Computed values

crystal, symmetry, method, result
Bi2AuPd3Sb6, "R-3, No. 148", r2SCAN, modulus of elasticity in shear 33.9 GPa; E-modulus 90.0 GPa; Poisson ratio (ν) 0.33; ρ_calc 9.48 g/cm3; B 87.9 GPa; universal elastic anisotropy (AU) 0.50
AcPO4, "P2_1/c, No. 14", r2SCAN, electric field gradient Vzz at Ac 20.6 ×10²¹ V/m²; electric field gradient asymmetry η at the actinium nucleus 0.66; electric field gradient Vzz at P -0.93 ×10²¹ V/m²; electric field gradient asymmetry η at the phosphorus nucleus 0.99